the C interstitial in the (011) twin boundary of TiSi2 with the C54 structure (most stable site, one solute atom per 1.13 nm², with a the shortest axis and c the longest) was studied in r2SCAN, where its shortest C-Si distance from the solute equals 1.92 Å, its shortest C-Ti distance from the solute equals 2.47 Å, its Bader charge of the C solute equals -2.68 e and its Voronoi volume of the C solute equals 9.0 Å³.
Within r2SCAN with semicore states, an O atom (bonded to 3 In at 2.00 to 2.10 Å) in a-In–Ga–Zn–O with cation ratio In:Ga:Zn = 2:2:1 (sample 1, generated by quenching, no defect introduced) (remark: such values missed their lab check; a learned potential made the glass) is found to have a quadrupole coupling C_Q of ¹⁷O of 4.46 MHz.
Within r2SCAN+rVV10, the reaction SiH2* → SiH* + H* (decomposition of an adsorbed fragment; the group's H moves to a surface Si atom that is two bonds from its site) bridging the two atoms of one dimer (Si and Si) on otherwise clean 2×1-reconstructed Si(001) under an in-plane strain of −3.0% (periodic surface cell, 2.22 nm²) (remark: not checked against measurements) is found to have a reaction energy (to the product, at the best site found) of 0.05 eV.
Within RPBE-D3//r2SCAN+rVV10, Si0.5Ge0.5(100)-(2×1) with H-capped dimers (one H per dimer atom) and adsorbed NF3 (coverage 0.82 per nm², reacted: split into NF2 (on Ge) and F (on Si), 1 F-N bond opened) (remark: not checked against measurements; one random arrangement of the alloy; other products may be lower) is found to have a reactive adsorption energy from the gas (negative if exothermic) of -2.62 eV.